We ran LAK on r²SCAN geometries on an O atom (bonded to 2 Ga and 1 Zn; 2.59 Å from the defect) at an O vacancy holding one H (charge +1; as H on metal; the missing O was bonded to 1 Ga and 2 Zn; nearest metals Ga at 1.7 Å, Zn at 1.8 Å, Zn at 2.4 Å, Zn at 3.3 Å and Zn at 3.4 Å) in low-density a-InGaZnO₄ (ρ = 5.53 g/cm³) (remark: such values missed their lab check; a learned potential made the glass) and found that its ¹⁷O quadrupolar coupling constant C_Q is 4.40 MHz.